rev-vdW-DF2 with HSE06 band edges predicts that the point defect C_i in galena (lead sulphide) (Fm-3m) (using elemental reference phases for the atomic chemical potentials) (remark: a lower state may be missing; not checked against measurements) has a formation energy (EF = Eg/2) of 4.36 eV and a thermodynamically stable charge state at EF = E_VBM + Eg/2 of 0.00 e.

rev-vdW-DF2 with HSE06 band edges gives the point defect Au_i in rhombohedral yttrium oxide fluoride (R-3m) (using elemental reference phases for the atomic chemical potentials) (remark: a lower state may be missing; not checked against measurements) a formation energy (EF = Eg/2) of 5.50 eV and a thermodynamically stable charge state at EF = E_VBM + Eg/2 of 1 e.

HSE06 gives the point defect Ge_Mg in MgZnO2 (Pmc21) (ordered alloy, chemical potentials referenced to the elemental phases) (remark: not checked against measurements) a formation energy (EF = Eg/2) of 1.45 eV, a thermodynamically stable charge state at EF = E_VBM + Eg/2 of 2 e and a ΔEf(q = +2) with the Fermi energy at the VBM of -2.41 eV.

r²SCAN with HSE06 band edges gives Ag on B's site in Al7BN8 (Cm) (an ordered alloy, with the pure elements as reservoirs) (remark: not converged with the cell's size; not checked against measurements) a formation energy (EF = Eg/2) of 3.46 eV and a thermodynamically stable charge state at EF = E_VBM + Eg/2 of -2 e.

HSE06 predicts that interstitial Pd in HfZrO4 (P-1) (an ordered alloy, with the pure elements as reservoirs) (remark: a lower state may be missing; a hybrid suits this metal reservoir poorly; not checked against measurements) has a formation energy (EF = Eg/2) of 3.24 eV, a thermodynamically stable charge state at EF = E_VBM + Eg/2 of 2 e, a ΔEf(q = +3) with the Fermi energy at the VBM of -2.48 eV, a ΔEf(q = +2) with the Fermi energy at the VBM of -2.21 eV, a ΔEf(q = +1) with the Fermi energy at the VBM of 0.81 eV and a ΔEf(q = 0) with the Fermi energy at the VBM of 3.94 eV.

r²SCAN+rVV10 with HSE06 band edges predicts that the point defect Li_i in zinc-blende cadmium(II) telluride (F-43m) (using elemental reference phases for the atomic chemical potentials) (remark: a lower state may be missing; not checked against measurements) has a formation energy (EF = Eg/2) of -1.21 eV and a thermodynamically stable charge state at EF = E_VBM + Eg/2 of 1 e.

HSE06 predicts that the point defect Co_Al in GaAlSb2 (P-4m2) (ordered alloy, chemical potentials referenced to the elemental phases) (remark: a hybrid suits this metal reservoir poorly; not checked against measurements) has a formation energy (EF = Eg/2) of 0.73 eV, a thermodynamically stable charge state at EF = E_VBM + Eg/2 of -1 e, a ΔEf(q = 0) with the Fermi energy at the VBM of 1.18 eV and a ΔEf(q = -1) with the Fermi energy at the VBM of 1.27 eV.

r²SCAN with HSE06 band edges gives the point defect Cd_Zr in PbZrO3 (lead zirconium oxide) (Pbam) (using elemental reference phases for the atomic chemical potentials) (remark: not checked against measurements) a formation energy (EF = Eg/2) of 7.32 eV and a thermodynamically stable charge state at EF = E_VBM + Eg/2 of -2 e.

r²SCAN+rVV10 with HSE06 band edges predicts that the point defect Mn_Pb in rock-salt lead(II) selenide (using elemental reference phases for the atomic chemical potentials) (remark: not checked against measurements) has a formation energy (EF = Eg/2) of -0.17 eV and a thermodynamically stable charge state at EF = E_VBM + Eg/2 of 0.00 e.

HSE06 gives the point defect Br_N in Si2CN4 (silicon carbodiimide nitride) (Aea2) (substitution at the 8b Wyckoff site, 1-fold coordinated by carbon, mean distance 1.21 Å, chemical potentials set to those of the pure elements) (remark: not checked against measurements) a formation energy (EF = Eg/2) of 2.15 eV, a thermodynamically stable charge state at EF = E_VBM + Eg/2 of 0.00 e, a ΔEf(q = +2) with the Fermi energy at the VBM of 0.98 eV and a ΔEf(q = 0) with the Fermi energy at the VBM of 2.15 eV.

rev-vdW-DF2 with HSE06 band edges predicts that the point defect Zn_i in Ga3AlP4 (P-43m) (ordered alloy, chemical potentials referenced to the elemental phases) (remark: a lower state may be missing; the guest may have taken a host atom's site; not checked against measurements) has a formation energy (EF = Eg/2) of 2.58 eV and a thermodynamically stable charge state at EF = E_VBM + Eg/2 of 0.00 e.

r²SCAN with HSE06 band edges predicts that the point defect Re_Al in YAl3N4 (Cm) (ordered alloy, Wyckoff position 2a, coordinated by 4 N at an average distance of 1.96 Å, chemical potentials referenced to the elemental phases) (remark: not checked against measurements) has a formation energy (EF = Eg/2) of 4.41 eV and a thermodynamically stable charge state at EF = E_VBM + Eg/2 of 2 e.

r²SCAN with HSE06 band edges gives the point defect C_i in GaAl3P4 (P-43m) (ordered alloy, chemical potentials referenced to the elemental phases) (remark: a lower state may be missing; not checked against measurements) a formation energy (EF = Eg/2) of 4.32 eV and a thermodynamically stable charge state at EF = E_VBM + Eg/2 of 0.00 e.

rev-vdW-DF2 with HSE06 band edges predicts that Zn on Sb's site in stibnite Sb2S3 (Pnma) (on the 4c site with 6 S neighbours at a mean 2.84 Å, with the pure elements as reservoirs) (remark: not checked against measurements) has a formation energy (EF = Eg/2) of -0.22 eV and a thermodynamically stable charge state at EF = E_VBM + Eg/2 of -1 e.

rev-vdW-DF2 with HSE06 band edges gives the point defect Ge_Te in BiSbTe3 (P2/m) (ordered alloy, site 2n, 1 × Sb + 2 × Bi at ⟨d⟩ = 3.04 Å, μi = μi(elemental) for every species) (remark: an unsure finite-size correction; not checked against measurements) a formation energy (EF = Eg/2) of 1.12 eV and a thermodynamically stable charge state at EF = E_VBM + Eg/2 of -2 e.

r²SCAN with HSE06 band edges gives the point defect B_Sb in Al8SbAs7 (F-43m) (ordered alloy, chemical potentials referenced to the elemental phases) (remark: not checked against measurements) a formation energy (EF = Eg/2) of 2.24 eV and a thermodynamically stable charge state at EF = E_VBM + Eg/2 of -2 e.

HSE06 predicts that the point defect Si_Sb in antimonselite (antimony(III) selenide) (4c Wyckoff site, 5 Se neighbors at an average of 2.84 Å, chemical potentials referenced to the elemental phases (Δμi = 0)) (remark: a lower state may be missing; not checked against measurements) has a formation energy (EF = Eg/2) of 0.17 eV.

HSE06 gives the point defect Bi_Si in zircon-type ZrSiO4 (using elemental reference phases for the atomic chemical potentials) (remark: not checked against measurements) a formation energy (EF = Eg/2) of 9.61 eV, a thermodynamically stable charge state at EF = E_VBM + Eg/2 of -1 e, a ΔEf(q = +1) with the Fermi energy at the VBM of 7.37 eV, a ΔEf(q = 0) with the Fermi energy at the VBM of 9.97 eV and a ΔEf(q = -1) with the Fermi energy at the VBM of 12.84 eV.

r²SCAN with HSE06 band edges gives the point defect Ru_La in rhombohedral perovskite lanthanum aluminum oxide (using elemental reference phases for the atomic chemical potentials) (remark: not checked against measurements) a formation energy (EF = Eg/2) of 10.12 eV and a thermodynamically stable charge state at EF = E_VBM + Eg/2 of 0.00 e.

r²SCAN+rVV10 with HSE06 band edges predicts that Ca on Mo's site in 2H-MoTe2 (P63/mmc) (with the pure elements as reservoirs) (remark: not checked against measurements) has a formation energy (EF = Eg/2) of 0.57 eV and a thermodynamically stable charge state at EF = E_VBM + Eg/2 of -1 e.

rev-vdW-DF2 with HSE06 band edges predicts that Fe on Sc's site in cubic Sc2O3 (Ia-3) (on the 8a site with 6 O neighbours at a mean 2.12 Å, with the pure elements as reservoirs) (remark: not checked against measurements) has a formation energy (EF = Eg/2) of 6.32 eV and a thermodynamically stable charge state at EF = E_VBM + Eg/2 of 0.00 e.

HSE06 predicts that a vanadium-for-Ge substitution in alpha-germanium monoselenide (Pnma) (using elemental reference phases for the atomic chemical potentials) (remark: a hybrid suits this metal reservoir poorly; not checked against measurements) has a formation energy (EF = Eg/2) of -1.49 eV, a thermodynamically stable charge state at EF = E_VBM + Eg/2 of 0.00 e and a ΔEf(q = 0) with the Fermi energy at the VBM of -1.49 eV.

rev-vdW-DF2 with HSE06 band edges predicts that the point defect Nb_Zn in MgZnSe2 (P-4m2) (ordered alloy, chemical potentials referenced to the elemental phases) (remark: not checked against measurements) has a formation energy (EF = Eg/2) of 1.96 eV and a thermodynamically stable charge state at EF = E_VBM + Eg/2 of 1 e.

HSE06 gives the point defect O_S in Ge4SeS3 (P-1) (ordered alloy, Wyckoff site 2i with 3 Ge neighbors at an average distance of 2.43 Å, chemical potentials of the pure elements) (remark: not checked against measurements) a formation energy (EF = Eg/2) of -1.15 eV, a thermodynamically stable charge state at EF = E_VBM + Eg/2 of 0.00 e, a ΔEf(q = 0) with the Fermi energy at the VBM of -1.15 eV and a ΔEf(q = -2) with the Fermi energy at the VBM of 1.92 eV.

r²SCAN+rVV10 with HSE06 band edges gives interstitial Ta in Bi3SbTe6 (R-3m) (an ordered alloy, with the pure elements as reservoirs) (remark: a lower state may be missing; not checked against measurements) a formation energy (EF = Eg/2) of 1.63 eV and a thermodynamically stable charge state at EF = E_VBM + Eg/2 of 3 e.

r²SCAN+rVV10 with HSE06 band edges predicts that interstitial K in 1T-HfS2 (P-3m1) (with the pure elements as reservoirs) (remark: a lower state may be missing; not converged with the cell's size; not checked against measurements) has a formation energy (EF = Eg/2) of -1.09 eV and a thermodynamically stable charge state at EF = E_VBM + Eg/2 of 1 e.

rev-vdW-DF2 with HSE06 band edges predicts that the point defect Sb_Al in InAl3P4 (P-43m) (ordered alloy, chemical potentials referenced to the elemental phases) (remark: not checked against measurements) has a formation energy (EF = Eg/2) of 2.99 eV and a thermodynamically stable charge state at EF = E_VBM + Eg/2 of 1 e.

r²SCAN+rVV10 with HSE06 band edges gives the point defect Ni_Sb in rhombohedral antimony tritelluride (R-3m) (using elemental reference phases for the atomic chemical potentials) (remark: an unsure finite-size correction; not checked against measurements) a formation energy (EF = Eg/2) of 0.31 eV and a thermodynamically stable charge state at EF = E_VBM + Eg/2 of -1 e.

HSE06 gives interstitial Ta in Ga7AlAs8 (F-43m) (an ordered alloy, with the pure elements as reservoirs) (remark: a lower state may be missing; a hybrid suits this metal reservoir poorly; not checked against measurements) a formation energy (EF = Eg/2) of 3.71 eV, a thermodynamically stable charge state at EF = E_VBM + Eg/2 of 2 e, a ΔEf(q = +2) with the Fermi energy at the VBM of 2.22 eV, a ΔEf(q = +1) with the Fermi energy at the VBM of 3.08 eV and a ΔEf(q = 0) with the Fermi energy at the VBM of 4.37 eV.

HSE06 predicts that the point defect Na_i in rhombohedral barium titanium oxide (using elemental reference phases for the atomic chemical potentials) (remark: a lower state may be missing; not checked against measurements) has a formation energy (EF = Eg/2) of 1.95 eV, a thermodynamically stable charge state at EF = E_VBM + Eg/2 of 1 e and a ΔEf(q = +1) with the Fermi energy at the VBM of -0.12 eV.

r²SCAN with HSE06 band edges predicts that Sr on Dy's site in Dy2O3 (Ia-3) (on the 8a site with 6 O neighbours at a mean 2.28 Å, with the pure elements as reservoirs) (remark: the guest's 4f shell is frozen; not checked against measurements) has a formation energy (EF = Eg/2) of 2.87 eV and a thermodynamically stable charge state at EF = E_VBM + Eg/2 of -1 e.

rev-vdW-DF2 with HSE06 band edges predicts that the point defect Se_S in zinc-blende ZnS (F-43m) (using elemental reference phases for the atomic chemical potentials) (remark: not checked against measurements) has a formation energy (EF = Eg/2) of 0.43 eV and a thermodynamically stable charge state at EF = E_VBM + Eg/2 of 0.00 e.